Simulation summary

When the aqueous reaction SiF3(N(SiH3)2) + H2SO4 → SiF3(OS(O)2(OH)) + SiH3(NHSiH3) (in pure water, 1 M undissociated molecules, continuum solvation only) is calculated with LC-ωPBE-D3(BJ)/SMD//B3LYP-D4 (remark: checked against only a few measurements), the ΔrG(25 °C) is 15.6 kJ mol⁻¹.
We ran r²SCAN on ZrO2:Ge (6.25 cat%) in the monoclinic P21/c phase (lattice-matched to the polar phase's (001) plane under +1% biaxial strain, own minimum-energy orientation, cation disorder from a single Zr30Ge2O64 SQS) (remark: not checked against measurements) and found that its εr^S (static, mean) is 20.2, its εzz(0) at fixed strain, z along the film normal, long and twofold axes perpendicular to z is 23.0, its one third of the trace of the optical dielectric tensor is 4.81, its smallest principal static relative permittivity, strain-clamped is 17.2, its intermediate principal static dielectric constant at constant strain is 20.3 and its maximum principal value of the clamped static dielectric tensor (constant strain) is 23.0.
We ran HSE06 on r2SCAN geometries on an O atom (bonded to 3 Zn; to 4 Zn without the defect; 1.62 Å from the defect) at an O vacancy holding two H (charge +2; as one H on metal and a hydroxyl; the missing O was bonded to 1 In and 3 Zn; nearest metals Zn at 1.9 Å, Zn at 1.9 Å, In at 2.4 Å, Zn at 2.5 Å and Zn at 3.0 Å) in a-In-Zn-O (cation ratio In:Zn = 1:3) (remark: such values missed their lab check; a learned potential made the glass; the sign means little, as η is near 1) and found that its C_Q(¹⁷O) is -3.52 MHz.
When orthorhombic Pd2B (Pnnm) (crystal structure from r2SCAN, cell edges c, a, b in order of increasing length) is calculated with r²SCAN, the product of bulk resistivity and electron mean free path for current along a, with constant mean free path is 12.9 ×10⁻¹⁶ Ω m², the ρλ along the b axis at constant λ is 7.73 ×10⁻¹⁶ Ω m², the product of bulk resistivity and electron mean free path for current along c, with constant mean free path is 22.5 ×10⁻¹⁶ Ω m² and the ρλ product (constant mean free path, from the direction-averaged conductivity) is 11.9 ×10⁻¹⁶ Ω m².
We ran r2SCAN+rVV10 on GeH4 adsorbed on amorphous Si3N4 with 4.3 NH2 and 4.3 NH per nm² (1.16 nm² cell) (remark: not checked against measurements; one patch of a glass that a learned potential made; the slab has a lower form) and found that its adsorption energy for molecular (undissociated) adsorption, negative if favourable is -0.34 eV.
We ran rev-vdW-DF2//r2SCAN+rVV10 on the reaction [C4H9S]* + HfI4 → I* + [C4H9S]HfI3 at a full inhibitor layer of butanethiol (bound by BuSH → C4H9S* + ½ H2; 5.7 per nm²) on clean Ru(0001) (slab cell with a surface area of 1.57 nm²) (remark: not checked against measurements; the separated products may be too high) and found that its net reaction energy with reactants and products at infinite separation is 0.19 eV.
We ran r2SCAN+rVV10//rev-vdW-DF2 on NH3* → NH2* + H* on Mo(110) precovered with 2.9 (CH3)3CN/nm² (lateral cell area: 1.75 nm²) (remark: the same calculation in rev-vdW-DF2 missed its lab check on clean surfaces' barriers) and found that its forward activation barrier from the adsorbed reactant is 0.70 eV and its ETS − E(separately adsorbed products) is 1.76 eV.
When single Pd atom on freestanding monolayer 1H-TaS2 with a V_Ta defect is calculated with rev-vdW-DF2 (remark: not checked against measurements; leaving the opening costs more), the trans-sheet penetration energy barrier measured from the deepest adsorption or binding site is 2.38 eV.
We ran r2SCAN with semicore states on a Ga atom (bonded to 5 O at 1.85 to 2.04 Å) in a-InGaZnO4 obtained at a quenching rate of 3 K ps⁻¹ (defect-free quenched configuration #5) (remark: such values missed their lab check; a learned potential made the glass) and found that its gallium-71 quadrupolar coupling C_Q is 12.5 MHz.
When the gas-phase dissociative electron attachment e⁻ + Mo(EtCp)(CO)(NO) → Mo(EtCp)(CO)⁻ + NO is calculated with B2GP-PLYP-D3(BJ)//ωB97X-D3(BJ) (remark: not checked against measurements; a ground state's spin is unsure; spin-contaminated; an electronic state is unsure), the minimum energy thermochemically required for the reaction at 0 K is 3.27 eV.
We ran HSE06 on a carbon dangling bond with three silicon back bonds near the interface between SiO2 and the polar surfaces of 4H-SiC (0.8 Å into the 4H-SiC from interface 2, the C face, (000-1), of 4H-SiC against SiO2, total charge +1, reaction: C-H + H on an anion → bare C + H2) (remark: one path at one site in one model; this method missed its lab check) and found that its energy of the initial state relative to the neutral dangling bond alone, H2 in the gas and a hole at the valence edge of 4H-SiC is -3.35 eV, its energy of the transition state relative to the neutral dangling bond alone, H2 in the gas and a hole at the valence edge of 4H-SiC is 0.55 eV and its energy of the final state relative to the neutral dangling bond alone, H2 in the gas and a hole at the valence edge of 4H-SiC is 0.11 eV.
We ran r2SCAN+rVV10 on SiMe4 adsorbed on W(110), with half a layer of O in threefold hollows (2×1) (not dissociated, surface concentration 0.88E14 cm-2) and found that its deformation energy of the substrate is 0.00 eV, its adsorbate distortion energy is 0.01 eV, its interaction energy between the deformed adsorbate and the deformed surface is -0.51 eV and its nonlocal dispersion component of E_ads is -0.39 eV.